Computed values

Q: What does r2SCAN+rVV10 give for Se$_2$S [C2]?
A: The K$_0$ is 19 GPa.

Q: What does r²SCAN give for Li2AgMg2In3S8 [P-4]?
A: The shear elastic modulus is 18 GPa and the Young's modulus is 48 GPa.

Q: What does r²SCAN give for Mn$_2$Pa [Cmcm]?
A: The net magnetic moment μ is 0.70 Bohr magnetons per atom.

Q: What does r²SCAN give for the (100) face of CaZr3ON3 [Pm-3m]?
A: The surface formation energy is 1.16 J m-2.

Task: estimate the r2SCAN+rVV10 result for Th2InSb [Fm-3m].
Answer: density ρ 10.15 g/cc, energy above the convex hull of competing phases 268 meV/atom, E$_{coh}$ per atom 5.02 eV/atom and density of states at the Fermi level 1.29 per eV per atom

Task: estimate the r²SCAN result for the (10$\bar{1}$3) facet of HgPt$_4$La [P6$_3$mc].
Answer: surface formation energy 1.19 J m-2

Task: estimate the r²SCAN result for Ta6V13WS38 [P-3].
Answer: net magnetic moment μ 0.27 Bohr magnetons per atom

Q: What does r²SCAN give for the (010) facet of BiLiO$_3$ [Pnna] (remark: perhaps lowered by a distortion)?
A: The surface formation energy is 1.01 J m-2.